Simulation summary

According to hybrid DFT (HSE06), interstitial oxygen in amorphous indium zinc oxide (In:Zn = 1:2) (at a site where it rests at charge 0 as a peroxide ion, with O bonded to Zn at 2.05 Å, Zn at 2.05 Å, Zn at 2.09 Å, and O bonded to Zn at 2.04 Å, In at 2.19 Å) (remark: a learned potential made the glass; not checked against measurements, and a related check on crystals missed; the RPA puts such levels lower in energy; one site in one model) has a transition level below conduction band (0/-2) of 0.62 eV.

At the r2SCAN+rVV10//rev-vdW-DF2 level, cyclo[CH(SiH)CHCHCHCH](ads) → C5H5(ads) + SiH(ads) over Si-terminated Mo₃Si (110) (remark: the same calculation in rev-vdW-DF2 missed its lab check) shows an activation barrier from the adsorbed reactant of 0.62 eV.

According to HSE06 on r2SCAN geometries, a single Al interstitial in amorphous sp² BN (q = +3, midgap Fermi level, mean over the most stable site in each supercell) (remark: not checked against measurements; the glass is a bond-switching model; the glass settled further in some cells) has a solution energy (against a free Al atom) of -3.34 eV.

At the harmonic transition-state theory on optB88-vdW//rev-vdW-DF2 level, the reaction H2O* + Cl* → HCl* + OH* on Si-terminated MnP-type RhSi(011) (axes b < a < c) (remark: the same calculation in rev-vdW-DF2 missed its lab check on barriers; a lower minimum lies just before the saddle) shows a log10 of the forward rate constant in s⁻¹ (200 °C, per site at unit coverages) of 8.9, a log10 of the forward rate constant in s⁻¹ (300 °C, per site at unit coverages) of 9.5 and a log10 of the forward rate constant in s⁻¹ (400 °C, per site at unit coverages) of 9.8.

According to r2SCAN-D4/SMD//B3LYP-D4 with no outer waters, the aqueous conversion of [MnCl(OH)(H2O)4]⁺ (octahedral, quintet) to [MnCl(OH)(H2O)3]⁺ (square pyramidal, quintet) (water gained or lost referenced to the liquid) (remark: not checked against measurements) has a standard Gibbs energy change at 25 °C of 6.7 kJ/mol.

According to r2SCAN-D4//ωB97X-D3(BJ), electron-impact ion-pair formation from gas-phase InH(OH) yielding InH⁺ and OH⁻ (remark: not checked against measurements) has a thermochemical threshold energy at 0 K of 8.83 eV.

According to TASK on r2SCAN+rVV10 geometries, a shorted capacitor of polar (Pca21) Hf0.5Zr0.5O2 (001) between Ti-ended TiN(111) electrodes (8 cation planes thick, ordered alloy, rock-salt TiN strained to fit the film, abrupt single-domain model, polarization counted from cubic fluorite, with 1/6 O removed for each outermost cation at its top interface, polarized toward the top interface) (remark: the same calculation in HSE06 missed its lab check; a band edge is near the Fermi level in r2SCAN+rVV10, so carriers may spill into the film) has an electron barrier (interface that the polarization points away from) of 1.06 eV, an electron barrier (interface that the polarization points toward) of 0.30 eV, a hole barrier (interface that the polarization points away from) of 4.26 eV and a hole barrier (interface that the polarization points toward) of 5.02 eV.

At the DFT (r2SCAN) level, an O atom (bonded to 1 In, 2 Ga and 1 Zn; to 1 In, 1 Ga and 1 Zn without the defect; 2.71 Å from the defect) at an O vacancy holding two H (charge 0; as two H on metals; the missing O was bonded to 1 In, 1 Ga and 2 Zn; nearest metals Ga at 1.9 Å, Zn at 2.1 Å, Zn at 3.1 Å, In at 3.3 Å and In at 3.4 Å) in a-InGaZnO₄ (cooling rate 270 K/ps) (remark: such values missed their lab check; a learned potential made the glass; includes a lasting rearrangement of the glass) shows a quadrupole coupling C_Q of ¹⁷O of 3.10 MHz and a field-gradient asymmetry η of 0.81.

According to r2SCAN+rVV10//rev-vdW-DF2, Al(C₂H₅)(CH₃) adsorbed on the Al-terminated Al₃Ti(110) surface (remark: the same calculation in rev-vdW-DF2 missed its lab check; some starts fell apart, so it may be short-lived) has a formation energy (against Al(s), CH4(g) and H2(g)) of 1.33 eV.

At the hybrid DFT (HSE06) level, Mn incorporated on the La sublattice in hexagonal La₂O₃ [P-3m1] (total spin moment of 4 μB in the 0 charge state and 5 μB in the -1 charge state) shows a mass-weighted displacement ΔQ between the charge states (0/-1) of 9.18 amu^½ Å and a largest displacement of an atom between the charge states (0/-1) of 0.83 Å.

At the hybrid DFT (HSE06) level, Co incorporated on the B sublattice in cubic BAs (total spin moment of 2 μB in the 0 charge state and 3 μB in the -1 charge state) (remark: such values missed their lab check) shows an emission width at 0 K (electron capture at charge 0) of 0.11 eV and an emission width at 0 K (hole capture at charge -1) of 0.09 eV.

At the DFT (r2SCAN) level, an O atom (bonded to 2 In and 1 Ga; to 3 In and 1 Ga without the defect; 2.61 Å from the defect) at interstitial H (charge -1; as H on metal; nearest metals Zn at 1.7 Å, In at 2.1 Å, Ga at 2.2 Å, In at 3.2 Å and In at 3.7 Å) in amorphous In-Ga-Zn oxide (In:Ga:Zn = 4:1:1) (remark: such values missed their lab check; a learned potential made the glass; usually not the lowest form at this charge; includes a lasting rearrangement of the glass; the sign means little, as η is near 1) shows a quadrupole coupling C_Q of ¹⁷O of 4.59 MHz and a field-gradient asymmetry η of 0.99.